DFT results

the gas-phase dissociative ionization e⁻ + InMe2(tBu) → InMe2⁺ + tBu + 2 e⁻ by r2SCAN-D4//ωB97X-D3(BJ) (remark: not checked against measurements) → thermochemical reaction threshold ΔE(0 K) 7.75 eV
gas-phase dissociative electron attachment e⁻ + SbH2Ph → SbH2 + Ph⁻ by PBE0-D3(BJ)//ωB97X-D3(BJ) (remark: not checked against measurements) → thermochemical reaction threshold ΔE(0 K) 1.83 eV
dissociative attachment process e + NbF4 → F⁻ + NbF3 in the gas phase by ωB97M-V//ωB97X-D3(BJ) (remark: not checked against measurements; a ground state's spin is unsure) → thermochemical reaction threshold ΔE(0 K) 2.35 eV
the gas-phase dissociative ionization e⁻ + RhMe(CO)4 → Rh(CO)4⁺ + CH3 + 2 e⁻ by PBE0-D3(BJ)//ωB97X-D3(BJ) (remark: not checked against measurements) → thermochemical reaction threshold ΔE(0 K) 8.61 eV
the gas-phase ion-pair formation e⁻ + ZrCp(NMe2) → ZrCp⁺ + NMe2⁻ + e⁻ by PBE0-D3(BJ)//ωB97X-D3(BJ) (remark: not checked against measurements) → thermochemical reaction threshold ΔE(0 K) 8.72 eV
the gas-phase dissociative ionization e⁻ + ScCl2(NHMe) → ScCl2⁺ + NHMe + 2 e⁻ by CCSD(T)//ωB97X-D3(BJ) (remark: not checked against measurements) → thermochemical reaction threshold ΔE(0 K) 11.41 eV
gas-phase electron–GaOCl collision process yielding the GaCl⁺ fragment ion, a neutral O atom and 2 free electrons by B2GP-PLYP-D3(BJ)//ωB97X-D3(BJ) (remark: not checked against measurements) → thermochemical reaction threshold ΔE(0 K) 12.98 eV
NH2⁺ + AlH2 + 2e⁻ fragmentation channel of gas-phase AlH2(NH2) under electron impact by B2GP-PLYP-D3(BJ)//ωB97X-D3(BJ) (remark: not checked against measurements) → thermochemical reaction threshold ΔE(0 K) 15.71 eV
formation of the W(O)H2⁺/O⁻ ion pair in electron collisions with free WO2H2 molecules by r2SCAN-D4//ωB97X-D3(BJ) (remark: not checked against measurements) → thermochemical reaction threshold ΔE(0 K) 14.55 eV
gas-phase dissociative ionization e⁻ + Y(SMe)3 → Y(SMe)2⁺ + SMe + 2 e⁻ by ωB97M-V//ωB97X-D3(BJ) (remark: not checked against measurements) → thermochemical reaction threshold ΔE(0 K) 9.59 eV
GeH2⁻ + C2H4 channel of dissociative attachment to GeH2(C2H4) in the gas phase by ωB97M-V//ωB97X-D3(BJ) (remark: not checked against measurements) → thermochemical reaction threshold ΔE(0 K) -0.35 eV
the gas-phase ion-pair formation e⁻ + ZnEt(OSiH3) → Zn(OSiH3)⁻ + C2H5⁺ + e⁻ by B2GP-PLYP-D3(BJ)//ωB97X-D3(BJ) (remark: not checked against measurements) → thermochemical reaction threshold ΔE(0 K) 9.00 eV
gas-phase ion-pair formation e⁻ + AlMe2(SH) → AlMe2⁺ + SH⁻ + e⁻ by B2GP-PLYP-D3(BJ)//ωB97X-D3(BJ) (remark: not checked against measurements) → thermochemical reaction threshold ΔE(0 K) 8.08 eV
gas-phase EI fragmentation pathway SeHF + e⁻ → SeF + H⁺ + 2e⁻ by B2GP-PLYP-D3(BJ)//ωB97X-D3(BJ) (remark: not checked against measurements) → thermochemical reaction threshold ΔE(0 K) 16.54 eV
formation of the CrOCl(NH2)⁺/O⁻ ion pair in electron collisions with free CrO2Cl(NH2) molecules by ωB97M-V//ωB97X-D3(BJ) (remark: not checked against measurements; unsure, as CCSD(T) disagrees; the double hybrid and the other functionals disagree; spin-contaminated) → thermochemical reaction threshold ΔE(0 K) 11.72 eV
the gas-phase dissociative ionization e⁻ + HfF4(PH3) → HfF3(PH3) + F⁺ + 2 e⁻ by PBE0-D3(BJ)//ωB97X-D3(BJ) (remark: not checked against measurements) → thermochemical reaction threshold ΔE(0 K) 24.20 eV
gas-phase dissociative electron attachment e⁻ + Sn(NHMe)4 → Sn(NHMe)3⁻ + NHMe by ωB97M-V//ωB97X-D3(BJ) (remark: not checked against measurements) → thermochemical reaction threshold ΔE(0 K) 0.69 eV
gas-phase dissociative ionization e⁻ + SnCl3(NEtMe) → SnCl2(NEtMe)⁺ + Cl + 2 e⁻ by r2SCAN-D4//ωB97X-D3(BJ) (remark: not checked against measurements) → thermochemical reaction threshold ΔE(0 K) 11.15 eV
gas-phase dissociative electron attachment e⁻ + Mo(NtBu)2Me → Mo(NtBu)2⁻ + CH3 by r2SCAN-D4//ωB97X-D3(BJ) (remark: not checked against measurements) → thermochemical reaction threshold ΔE(0 K) 1.55 eV
gas-phase dissociative electron attachment e⁻ + MoMeF5 → MoF5 + CH3⁻ by PBE0-D3(BJ)//ωB97X-D3(BJ) (remark: not checked against measurements) → thermochemical reaction threshold ΔE(0 K) 1.10 eV
gas-phase EI fragmentation Fe(C6H6) + e⁻ → [C6H6]⁺ + Fe + 2e⁻ by PBE0-D3(BJ)//ωB97X-D3(BJ) (remark: not checked against measurements) → thermochemical reaction threshold ΔE(0 K) 9.53 eV
electron-impact ion-pair formation from gas-phase Be(OH) giving Be⁺ + OH⁻ by r2SCAN-D4//ωB97X-D3(BJ) (remark: not checked against measurements) → thermochemical reaction threshold ΔE(0 K) 12.00 eV
dissociative attachment process e + V(O)H → H⁻ + VO in the gas phase by PBE0-D3(BJ)//ωB97X-D3(BJ) (remark: not checked against measurements) → thermochemical reaction threshold ΔE(0 K) 1.72 eV
gas-phase dissociative ionization e⁻ + Htfac → CF3C(OH)CHC(O)CH2⁺ (rearranged) + H + 2 e⁻, parent molecule: trifluoroacetylacetone (enol) by B2GP-PLYP-D3(BJ)//ωB97X-D3(BJ) (remark: this method's mean absolute error is over its lab check's limit) → thermochemical reaction threshold ΔE(0 K) 12.28 eV
gas-phase dissociative electron attachment e⁻ + BCl3(NCMe) → BCl3⁻ + MeCN, NCMe: acetonitrile by B2GP-PLYP-D3(BJ)//ωB97X-D3(BJ) (remark: not checked against measurements) → thermochemical reaction threshold ΔE(0 K) -0.14 eV
gas-phase dissociative ionization e⁻ + PH2(OiPr) → PH2⁺ + OiPr + 2 e⁻ by B2GP-PLYP-D3(BJ)//ωB97X-D3(BJ) (remark: not checked against measurements) → thermochemical reaction threshold ΔE(0 K) 13.18 eV
gas-phase ion-pair formation e⁻ + SnMe3(CH2SiMe3) → SnMe3⁻ + CH2SiMe3⁺ (rearranged) + e⁻ by r2SCAN-D4//ωB97X-D3(BJ) (remark: not checked against measurements) → thermochemical reaction threshold ΔE(0 K) 7.78 eV
the gas-phase dissociative ionization e⁻ + WFCl2 → WFCl⁺ + Cl + 2 e⁻ by ωB97M-V//ωB97X-D3(BJ) (remark: not checked against measurements) → thermochemical reaction threshold ΔE(0 K) 12.55 eV
gas-phase dissociative ionization e⁻ + Sn(NEtMe)2 → Sn(NEtMe) + NEtMe⁺ (rearranged) + 2 e⁻ by PBE0-D3(BJ)//ωB97X-D3(BJ) (remark: not checked against measurements) → thermochemical reaction threshold ΔE(0 K) 7.69 eV
gas-phase dissociative ionization e⁻ + Rh(EtCp) → Rh + EtCp⁺ + 2 e⁻ by ωB97M-V//ωB97X-D3(BJ) (remark: not checked against measurements; a ground state's spin is unsure; an atom's spin-orbit lowering may be too small) → thermochemical reaction threshold ΔE(0 K) 11.15 eV
the gas-phase dissociative electron attachment e⁻ + Rh(PF3)4 → Rh(PF3)3⁻ + PF3 by ωB97M-V//ωB97X-D3(BJ) (remark: not checked against measurements) → thermochemical reaction threshold ΔE(0 K) -1.93 eV
the gas-phase ion-pair formation e⁻ + SnOBr → SnBr⁺ + O⁻ + e⁻ by r2SCAN-D4//ωB97X-D3(BJ) (remark: not checked against measurements) → thermochemical reaction threshold ΔE(0 K) 9.24 eV